Computed values

[r²SCAN+rVV10] freestanding (010)-oriented Hf₀.₅Zr₀.₅O₂ thin film 2 cation layers thick, cut from the ferroelectric orthorhombic Pca2_1 phase, polar along c, Hf and Zr alternating plane by plane, in-plane lattice vectors relaxed, areas kept as cut, clean (remark: this method missed its lab check; the film left that phase as it relaxed, and what it became depends on the search): expansion (+) or contraction (−) of the 1–2 cation layer spacing relative to bulk (numbering starts at the outermost layer, both faces averaged) = 2.5 %